Computed values

Within rev-vdW-DF2, MoO(C2H5)Cl3 adsorbed on the Mo (110) facet (remark: some starts fell apart, so it may be short-lived) is found to have an adsorbate Mo–O bond length of 1.96 angstrom.